Calculated properties

## K2LiBO3 in C2, no. 5, Hg_B center, sublattice concentration 1/4
DD-r2SCANH results
remark: doubtful
calculated maximum bandgap in the neighbourhood of the Fermi energy: 4.936 eV

## Han purple (BaCuSi2O6) in I4/mmm, no. 139, neutral V_Si center, calculated in a cell of 40 atoms
HSE06 results
calculated maximum bandgap in the neighbourhood of the Fermi energy: 2.119 eV
calculated energy of the lowest unoccupied state relative to the highest occupied state: 0.425 eV
M_tot per cell: 0.000 μ_B
max. atomic spin moment m_s: 0.014 μ_B

## MgZn5S5Se in Pm, no. 6, Au_Zn center (site 3 of 5), sublattice concentration 1/20
r2SCAN+D4 results
calculated maximum bandgap in the neighbourhood of the Fermi energy: 2.017 eV
calculated energy of the lowest unoccupied state relative to the highest occupied state: 0.062 eV

## HfMoO4 in I41/amd
DD-RSH-CAM results
calculated maximum bandgap in the neighbourhood of the Fermi energy: 4.062 eV
calculated energy of the lowest unoccupied state relative to the highest occupied state: 4.062 eV
max. atomic spin moment m_s: 1.493 μ_B